wet-etch reaction in which HF in water breaks the Si-Si bond of silicon modeled as a SiH2(SiH3)-SiH3 cluster, 1 further explicit water, etchant at 1 mol/L, associative path | LC-ωPBE-D3(BJ)/SMD//B3LYP-D4 (remark: this method missed its lab check) | Gibbs energy change ΔG for forming the prereaction complex from the separated reactants at 25 °C 22.5 kJ mol⁻¹ | G(TS1) − G(separated reactants) for Si–F bond formation with H transfer at 25 °C 159.2 kJ mol⁻¹ | ΔG‡ measured from the separated reactants at 25 °C (TS2: Si–Si scission and H transfer) 162.5 kJ mol⁻¹ | relative Gibbs energy of the post-reaction complex (25 °C, separated reactants as zero) -39.7 kJ mol⁻¹